First-principles data

- product complex of the gas-phase protolysis Ir(MeCp)(cod) + N2H4 → Ir(NH2NH)(cod) + MeCpH, singlet; MeCpH: 1-methylcyclopentadiene, cod: 1,5-cyclooctadiene: ωB97X-D3(BJ) entropy with respect to the infinitely separated reactants (298 K, 1 bar) -194.0 J/(mol K), overall charge on the first reactant's atoms by Hirshfeld (stockholder) partitioning -0.06 e
- post-reaction complex of the ligand exchange BCl2CH2CH3 + Zn(C2H5)2 → BCl(CH2CH3)2 + Zn(C2H5)Cl in the gas phase, singlet: ωB97X-D3(BJ) entropy with respect to the infinitely separated reactants (298 K, 1 bar) -190.3 J/(mol K), internuclear distance R(Cl–Zn) of the additional bond between the two reactant fragments 2.34 Å, Mayer bond index of the additional Cl–Zn bond joining the two reactants 0.55, overall charge on the first reactant's atoms by Hirshfeld (stockholder) partitioning -0.19 e
- the product complex of the gas-phase ligand exchange Ta(CH3)2Cl3 + Al(CH3)3 → Ta(CH3)3Cl2 + Al(CH3)2Cl, singlet: ωB97X-D3(BJ) entropy with respect to the infinitely separated reactants (298 K, 1 bar) -192.1 J/(mol K), internuclear distance R(Cl–Al) of the additional bond between the two reactant fragments 2.29 Å, Mayer bond index of the additional Cl–Al bond joining the two reactants 0.62, overall charge on the first reactant's atoms by Hirshfeld (stockholder) partitioning 0.09 e
- the reactant complex of the gas-phase oxidative addition Ru(cymene) + CH3OH → RuH(cymene)(CH3O), triplet; cymene: p-cymene: ωB97X-D3(BJ) (ωB97X-V for some structures) entropy with respect to the infinitely separated reactants (298 K, 1 bar) -157.7 J/(mol K)
- the reactant complex of the gas-phase protolysis Nb((CH3)3CN)(N(CH3)2)3 + CH3CH(CH3)OH → Nb(CH3CH(CH3)O)((CH3)3CN)(N(CH3)2)2 + HN(CH3)2, singlet: ωB97X-D3(BJ) entropy with respect to the infinitely separated reactants (298 K, 1 bar) -178.2 J/(mol K), overall charge on the first reactant's atoms by Hirshfeld (stockholder) partitioning 0.06 e
- the reactant complex of the gas-phase abstraction Rh(EtCp)(CO)2 + O → Rh(cyclo[C(CHCH3)CHCHCHCH])(CO)2 + OH, triplet: ωB97X-D3(BJ) entropy with respect to the infinitely separated reactants (298 K, 1 bar) -117.7 J/(mol K), internuclear distance R(Rh–O) of the additional bond between the two reactant fragments 2.28 Å, Mayer bond index of the additional Rh–O bond joining the two reactants 0.61, overall charge on the first reactant's atoms by Hirshfeld (stockholder) partitioning 0.32 e, fragment spin population of reactant 1 0.64
- the reactant complex of the gas-phase protolysis HfI4 + (CH3)3CNH2 → Hf((CH3)3CNH)I3 + HI, singlet: ωB97X-D3(BJ) entropy with respect to the infinitely separated reactants (298 K, 1 bar) -171.4 J/(mol K), overall charge on the first reactant's atoms by Hirshfeld (stockholder) partitioning -0.22 e
- product complex of the gas-phase protolysis Ni(CH2CHCH2)Cp + PH3 → Ni(CH2CHCH2)(PH2) + CpH, singlet: ωB97X-D3(BJ) entropy with respect to the infinitely separated reactants (298 K, 1 bar) -154.8 J/(mol K), carbon–phosphorus interatomic distance (shorter additional reactant–reactant bond) 2.78 Å, Mayer bond order of the shorter additional C-P bond between the two reactants 0.19, C···P separation in the longer of the additional bonds joining the reactants 2.86 Å, Mayer bond order of the longer additional C-P bond between the two reactants 0.14, overall charge on the first reactant's atoms by Hirshfeld (stockholder) partitioning 0.12 e
- reactant complex (RC) of the protolysis IrCl(CO)3(g) + H2O2(g) → Ir(OOH)(CO)3(g) + HCl(g), singlet: ωB97X-D3(BJ) entropy with respect to the infinitely separated reactants (298 K, 1 bar) -134.4 J/(mol K), overall charge on the first reactant's atoms by Hirshfeld (stockholder) partitioning 0.05 e
- product complex of the gas-phase reaction CoCp2 + C6H5OH → Co(OC6H5)Cp + CpH, doublet; second reactant: a molecular model of a phenolic hydroxyl; surface modeled: an oxidised carbon mask, or a resist: ωB97X-D3(BJ) entropy with respect to the infinitely separated reactants (298 K, 1 bar) -173.8 J/(mol K), overall charge on the first reactant's atoms by Hirshfeld (stockholder) partitioning 0.27 e, fragment spin population of reactant 1 0.94
- intermediate in the gas-phase formation of TaH2Cl3 and BH2Cl from TaHCl4 and BH3 via ligand exchange, singlet, with both the old and the new bonds: ωB97X-D3(BJ) entropy with respect to the infinitely separated reactants (298 K, 1 bar) -162.5 J/(mol K), internuclear distance R(Ta–B) of the additional bond between the two reactant fragments 2.31 Å, Mayer bond index of the additional Ta–B bond joining the two reactants 0.41, internuclear distance R(Ta–H) of the additional bond between the two reactant fragments 1.99 Å, Mayer bond index of the additional Ta–H bond joining the two reactants 0.33, overall charge on the first reactant's atoms by Hirshfeld (stockholder) partitioning 0.05 e
- the reactant complex of the gas-phase protolysis Ta(CH3)3Cl2 + PH3 → Ta(CH3)2(PH2)Cl2 + CH4, singlet: ωB97X-D3(BJ) entropy with respect to the infinitely separated reactants (298 K, 1 bar) -158.1 J/(mol K), overall charge on the first reactant's atoms by Hirshfeld (stockholder) partitioning -0.23 e